Calculated properties

r²SCAN run on NbRhPtZn (No. 119) finished: electrons per atom (filled shells, Zn 3d) = 9.9, band centre from the Fermi level (filled shells, Zn 3d) = -7.79 eV